## Na₂YSbTe₄ (P2/m, no. 10)
HSE06 results
calculated min. direct gap: 1.702 eV

## sodium tin aluminum fluoride (NaSnAlF₆) (P1, no. 1)
AM05 results
calculated min. direct gap: 4.631 eV

## sodium silver chloride (Na₂AgCl₃) (Immm, no. 71)
HSE06 results
calculated min. direct gap: 4.523 eV

## CsRbSbF₅ (Amm2, no. 38)
MS2 results
calculated min. direct gap: 5.078 eV

## SrPbZnO₂ICl (Cm, no. 8)
HSE06 results
calculated min. direct gap: 4.010 eV

## MgLa₂SiO₆ (R-3, no. 148)
DD-r2SCANH results
calculated min. direct gap: 6.562 eV

## cadmium indium aluminum sulfide (Cd₃InAlS₆) (R3m, no. 160), with the lattice vectors of Zn₃InAlS₆
LAK results
calculated min. direct gap: 0.650 eV

## RaAuSeF (P4/nmm, no. 129), -1.5% equibiaxial strain in (110), other strain components zero
B1WC results
calculated min. direct gap: 1.158 eV